DFT results

| Crystal | Symmetry | System | Theory | Remark | Result |
|---|---|---|---|---|---|
| RuNb<sub>3</sub>CrN<sub>5</sub> | Imm2, orthorhombic | - | r2SCAN | - | crystal density 8.097 g/cc; average nearest-neighbor distance ⟨d<sub>NN</sub>⟩ 2.125 Å; a-axis length 3.082 Å; cell length b 4.265 Å; cell parameter along the c axis 15.66 Å; ⟨d<sub>NN</sub>⟩ (Ru site, 6-fold coordination) 2.194 Å |
| Cu<sub>4</sub>CoAl<sub>5</sub> | P4/mmm, tetragonal | lattice parameters set to Ir<sub>4</sub>CoAl<sub>5</sub> values | PBEsol+DMFT | - | maximum dynamically screened moment of a d shell in the paramagnetic state 0.313 Bohr magnetons; maximum short-time (τ = 0) d-shell moment 1.331 Bohr magnetons; quasi-particle mass in units of the bare band mass 1.298 |
| Au<sub>2</sub>Sn<sub>3</sub> | P6<sub>3</sub>/mmc, hexagonal | - | PET-OMat-S (machine-learned potential) | - | B<sub>0</sub> 64 GPa |
| Ba<sub>2</sub>TlVO<sub>6</sub> | R-3, rhombohedral | - | r2SCAN | doubtful: the cell is unstable against strain in DFT | B<sub>0</sub> 145 GPa |
| AlB<sub>4</sub>Sb<sub>3</sub>P<sub>2</sub> | Fmm2, orthorhombic | - | rev-vdW-DF2 | - | average DOS within approximately ±0.2 eV of the Fermi level 0.287 states/eV per atom |
| Pt2Co3Ni2Al7 | P2/m | +4.5% shear strain between [010] and [100] | vdW-DF2 | doubtful | strain energy E<sub>s</sub> 7.323 meV atom⁻¹; shear stress 3.935 GPa |
| Mg4La4Li3CdIn4 | P-43m | - | r2SCAN | - | B<sub>0</sub> 44 GPa |
| Ca4Mn4P4CN3 | I4mm | - | HSE06 | - | calculated E<sub>g</sub> 0.00 eV |